Calculated properties

We ran r2SCAN on Y4GaAl [C2/c] and found that its spontaneous magnetization is 0.13 T and its spin polarization of the density of states at the Fermi level is 19 %. When monoclinic K<sub>3</sub>NpZr<sub>2</sub>S<sub>6</sub> [C2/m] is calculated with r2SCAN, the heat of formation is -1.8 eV/atom. We ran r2SCAN on melilite-type Y<sub>2</sub>Be<sub>2</sub>GeO<sub>7</sub> and found that its bulk modulus B<sub>0</sub> is 165 GPa. When orthorhombic Nb<sub>2</sub>IrZn [Pmmm] is calculated with r2SCAN, the absorption cross section per unit volume of a small sphere in water from 400 to 700 nm is 12 μm²/μm³ and the absorption cross section per unit volume of a small sphere in water from 700 to 1350 nm is 5.1 μm²/μm³. We ran r²SCAN+U on monoclinic Ca<sub>4</sub>Ni<sub>3</sub>CoSi<sub>8</sub>O<sub>24</sub> [P2] and found that its magnetic moment is 0.0 Bohr magnetons per atom. We ran r²SCAN+rVV10 on orthorhombic KB<sub>5</sub>O<sub>6</sub>(OH)<sub>4</sub>·2H<sub>2</sub>O [Aea2] and found that its m*<sub>e</sub> (∥ layers) is 0.61 m_e, its electron DOS effective mass is 0.60 m_e, its effective density of states at the conduction band edge at room temperature is 1.2e+19 per cm³, its energy distance from the lowest conduction band to the next is 0.89 eV, its hole effective mass is 11 m_e and its hole mass m<sub>h</sub> along the layers is 9.9 m_e. When orthorhombic Sc<sub>3</sub>Zn<sub>2</sub>Al [Cmmm] is calculated with r2SCAN, the volume is 19 A^3/atom. We ran r2SCAN on monoclinic Mn<sub>2</sub>Pd<sub>4</sub>Pt<sub>3</sub> [C2/m] and found that its magnetic moment is 0.0 Bohr magnetons per atom. We ran r2SCAN on Sr2ZnTiS5 [Cmc21] and found that its energy above hull (E<sub>hull</sub>) is 50 meV per atom, its crystal binding energy relative to isolated atoms is 4.49 eV/atom and its crystallographic density D<sub>x</sub> is 3.76 g/cm3. We ran r2SCAN on tetragonal Hf<sub>2</sub>Pd<sub>3</sub>Hg [P4mm] and found that its average interband contribution to Im(ε) in the 800–2500 nm range is 16. We ran r2SCAN on Ba2PdZn3Ge4 [P-4m2] and found that its first-neighbor distance r(Pd–Ge) is 2.59 Å, its first-neighbor distance r(Zn–Ge) is 2.59 Å and its first-neighbor distance r(Ba–Zn) is 3.45 Å. When tetragonal ordered Cs<sub>0.5</sub>K<sub>0.5</sub>NaSe [P4mm] is calculated with r²SCAN+rVV10, the first-neighbor distance r(Na–Se) is 2.92 Å, the first-neighbor distance r(Cs–Se) is 3.48 Å and the first-neighbor distance r(K–Se) is 3.56 Å. When monoclinic FeAsO<sub>4</sub> is calculated with r²SCAN+U, the energy separation to the next valence band of the same spin is 0.00 eV. When tetragonal Ta<sub>5</sub>CrFe<sub>4</sub> [P4/mmm] is calculated with r2SCAN, the absolute value of the spin moment μ<sub>S</sub> at the Cr site (SOC included) is 0.68 μ_B and the total spin moment M<sub>spin</sub> with spin–orbit coupling (SOC) is 3.18 μB per formula unit. When Rh2Pt [Pnma] is calculated with r2SCAN, the volume is 14 A^3/atom. We ran r2SCAN on MnFe2SnN [P4/mmm] and found that its heat of formation is -0.1 eV/atom.